Calculated properties

According to ωB97M-V//ωB97X-D3(BJ), the gas-phase dissociation TiCp2Cl⁻ → TiCpCl + Cp⁻ (remark: not checked against measurements) has a dissociation energy at 0 K of 2.62 eV.
At the ωB97M-V//ωB97X-D3(BJ) level, the gas-phase dissociation Sc(SiMe3)Cl2⁻ → Sc(SiMe3)Cl + Cl⁻ (remark: not checked against measurements) shows a dissociation energy at 0 K of 3.34 eV.
According to ωB97M-V//ωB97X-D3(BJ), the gas-phase dissociation AlMe2(SiCl3)⁻ → AlMe(SiCl3)⁻ + CH3 (remark: not checked against measurements) has a dissociation energy at 0 K of 2.33 eV.
At the ωB97M-V//ωB97X-D3(BJ) level, the gas-phase fragmentation [Ir(CO)(N2)]⁺ → [Ir(N2)]⁺ + CO (remark: not checked against measurements; unsure, as CCSD(T) disagrees) shows a dissociation energy at 0 K of 2.63 eV.
According to ωB97M-V//ωB97X-D3(BJ), the gas-phase dissociation CoCp(CO)2⁺ → Co(CO)2 + Cp⁺ (remark: not checked against measurements; unsure, as CCSD(T) disagrees; the double hybrid and the other functionals disagree; may be wrong, to judge by measurements) has a dissociation energy at 0 K of 4.80 eV.
According to ωB97M-V//ωB97X-D3(BJ), the gas-phase dissociation Se(NMe2)2⁻ → Se(NMe2)⁻ + NMe2 (remark: not checked against measurements; the ion is at best metastable) has a dissociation energy at 0 K of 0.30 eV.
At the ωB97M-V//ωB97X-D3(BJ) level, the gas-phase dissociation SiH2(SMe)⁻ → SiH2⁻ + SMe (remark: not checked against measurements) shows a dissociation energy at 0 K of 3.36 eV.
At the ωB97M-V//ωB97X-D3(BJ) level, gas-phase O2CH elimination from Ca(O2CH)2⁻ yielding Ca(O2CH)⁻ (remark: not checked against measurements) shows a dissociation energy at 0 K of 5.19 eV.
At the ωB97M-V//ωB97X-D3(BJ) level, H loss from TeHI⁺ to give TeI⁺ in the gas phase (remark: not checked against measurements) shows a dissociation energy at 0 K of 2.45 eV.
At the ωB97M-V//ωB97X-D3(BJ) level, the gas-phase dissociation SiMeF⁻ → SiMe⁻ + F (remark: not checked against measurements) shows a dissociation energy at 0 K of 5.95 eV.
According to ωB97M-V//ωB97X-D3(BJ), the gas-phase dissociation BCl2(NHMe)⁺ → BCl(NHMe) + Cl⁺ (remark: not checked against measurements) has a dissociation energy at 0 K of 8.58 eV.
At the ωB97M-V//ωB97X-D3(BJ) level, the gas-phase dissociation YCl2(OMe)⁻ → YCl2⁻ + OCH3 (remark: not checked against measurements) shows a dissociation energy at 0 K of 4.45 eV.